First-principles data

Compound & Space group & Method & Result \\
\hline
Rb₂SrPuBr₆ & P2₁/c & r²SCAN+U & magnitude of e²qQ/h at the Sr site 4.45 MHz; highest zero-field quadrupole resonance frequency of the Sr nuclei 0.693 MHz \\
RbCr₄TiSe₈ & C2/m & r2SCAN meta-GGA & magnitude of e²qQ/h at the Ti site 21.7 MHz; highest zero-field quadrupole resonance frequency of the Ti nuclei 4.56 MHz \\
K₃MnBrF₆ & P4/mbm & r²SCAN+U & magnitude of e²qQ/h at the Br site 1.41 MHz; highest zero-field quadrupole resonance frequency of the Br nuclei 0.705 MHz \\
SrNiC & P4/nmm & r²SCAN+rVV10 & magnitude of e²qQ/h at the Ni site 3.13 MHz; highest zero-field quadrupole resonance frequency of the Ni nuclei 1.57 MHz; principal EFG component Vzz at the C site 0.34 ×10²¹ V/m²; electric field gradient asymmetry η at the carbon nucleus 0.00 \\
SrNiF₅ & P2₁2₁2₁ & r²SCAN+U & magnitude of e²qQ/h at the Ni site 41.0 MHz; highest zero-field quadrupole resonance frequency of the Ni nuclei 20.7 MHz \\
Li₂HgGa₂Cl₆ & P-1 & r²SCAN+rVV10 & magnitude of e²qQ/h at the Ga site 43.9 MHz; highest zero-field quadrupole resonance frequency of the Ga nuclei 22.6 MHz \\
Ir₂ZnB₂ & I4/mmm & r2SCAN meta-GGA & magnitude of e²qQ/h at the B site 1.19 MHz; highest zero-field quadrupole resonance frequency of the B nuclei 0.596 MHz \\
C₈H₉BrOS & P-1 & r²SCAN+rVV10 & magnitude of e²qQ/h at the S site 44.9 MHz; highest zero-field quadrupole resonance frequency of the S nuclei 24.1 MHz; principal EFG component Vzz at the Br site 69.7 ×10²¹ V/m²; electric field gradient asymmetry η at the bromine nucleus 0.05; magnitude of e²qQ/h at the Br site 520 MHz; highest zero-field quadrupole resonance frequency of the Br nuclei 260 MHz \\